Calculated properties

We ran LC-ωPBE-D3(BJ)/SMD//B3LYP-D4 on the aqueous cleavage of the Si-C bond of SiF-CH2 at a corner of the cage Si4(CH2)6, whose other corners bear H (a cluster model of SiC) by OH⁻ (associative pathway, 3 additional explicit waters, etchant concentration 1 mol/L) (remark: this method missed its lab check) and found that its ΔG(separated reactants → reactant complex) at 25 °C is 36.4 kJ/mol, its Gibbs energy of activation Δ‡G for TS1 measured from the isolated reactants (formation of the Si-O bond, 25 °C) is 91.4 kJ/mol, its ΔG(INT) vs. separated reactants (adduct, 25 °C) is 66.1 kJ/mol, its G_rel(TS2) at 25 °C (Si–C bond rupture and H transfer, separated reactants = 0) is 136.7 kJ/mol and its ΔG_PC relative to isolated reactants (T = 25 °C) is -68.8 kJ/mol.